Compound & System & Theory & Remark & Result \\
\hline
pristine (0001) facet of α-phase Al2O3 & surface Al atom (bonded to 5 O; 1.5 Å below the adsorbate-free surface's top heavy atom; one of 2 alike) beside reacted SiHCl3 (split into Cl2HSi (on Al and O) and Cl (on Al)), adsorbed at an areal density of 0.73/nm² & HSE06 ΔSCF on r²SCAN+rVV10 geometries & its lab check passed, but had no case like this; other products may be lower & Al 2p3/2 chemical shift referenced to the substrate's own Al 2p3/2 line 0.22 eV \\
bare (110) face of RuAl & surface Al atom (bonded to 6 Ru and 3 Al, and to 2 C and Ru of the adsorbate; 0.1 Å below the adsorbate-free surface's top heavy atom) beside intact adsorbed tricarbonyl(2,3-dimethylbutadiene)ruthenium, adsorbed at an areal density of 1.00/nm² & RPBE ΔSCF on r²SCAN+rVV10 geometries & its lab check passed, but had no case like this; at best metastable, as a reacted form is lower & Al 2p3/2 chemical shift referenced to the substrate's own Al 2p3/2 line 0.73 eV \\
bare (10-10) face of AlN & surface Al atom (bonded to 4 N, and to Al of the adsorbate; 1.1 Å below the adsorbate-free surface's top heavy atom) beside intact adsorbed AlCl3, adsorbed at an areal density of 1.08/nm² & r²SCAN ΔSCF on r²SCAN+rVV10 geometries & its lab check passed, but had no case like this; at best metastable, as a reacted form is lower & Al 2p3/2 chemical shift referenced to the substrate's own Al 2p3/2 line 0.07 eV; initial-state contribution to the Al 2p3/2 core-level shift relative to the substrate peak 0.04 eV; Al 2p3/2 XPS shift due to final-state effects, measured from the substrate's own peak 0.03 eV \\
bare (110) face of NiAl & surface Al atom (bonded to 6 Ni and 3 Al, and to Cl and W of the adsorbate; 0.1 Å above the adsorbate-free surface's top heavy atom) beside reacted WCl6 (split into Cl4W (on Al and Ni) and 2 × Cl (on Al and Ni)), adsorbed at an areal density of 1.08/nm² & PBEsol ΔSCF on r²SCAN+rVV10 geometries & its lab check passed, but had no case like this; other products may be lower & Al 2p3/2 chemical shift referenced to the substrate's own Al 2p3/2 line 0.48 eV \\